First-principles data

| formula | space group | case | theory | result |
|---|---|---|---|---|
| (110) antiperovskite Sc3InN surface | Pm-3m, #221 | - | r²SCAN | surface energy γ 1.86 J/m2 |
| Cu3 S2 Se2 Ta1 | Cmm2, #35 | temperature: 600, bands: hse06, carriers: holes, doping: 19 | AMSET without the carriers' screening of phonons (r²SCAN's bands fitted to HSE06's, with spin-orbit coupling) | AMSET thermopower at 600 K for 10¹⁹ cm⁻³ hole doping 427 μV K⁻¹; maximum p-type power factor at 600 K from AMSET 26.0 μW/(cm K²); maximum p-type power factor along the best axis at 600 K from AMSET 31.4 μW/(cm K²); AMSET peak σS² along the most favorable axis divided by σS² along the least favorable axis at equal p-type doping and 600 K 1.4; peak p-type ZT at 600 K with an assumed lattice thermal conductivity 0.85 |
| Sc2 Si3 | Fdd2, #43 | - | r²SCAN with the coupling to phonons | electronic heat capacity coefficient calculated with r2SCAN, after any correction for spin-orbit interaction 5.14 mJ/(mol K²) |
| Mo1 S1 Se1 | P-6m2, #187 | - | r²SCAN+D4 | bulk modulus K 51 GPa |
| Ag4 Zn1 | P213, #198 | - | r²SCAN | shear modulus 21 GPa; E 59 GPa |
| B6 Ni20 Sc2 Zn1 | Fm-3m, #225 | - | r²SCAN | cell volume per atom 9.9 Å^3/atom |
| O1 Sc5 Sn3 | P63/mcm, #193 | - | r²SCAN+rVV10 | cell volume per atom 19.8 Å^3/atom |
| As1 O3 Y1 | P21/c, #14 | - | r²SCAN+rVV10 | density 5.56 g/cm3; energy above the convex hull of competing phases 70 meV/atom; cohesive energy (E_coh) 5.84 eV atom⁻¹ |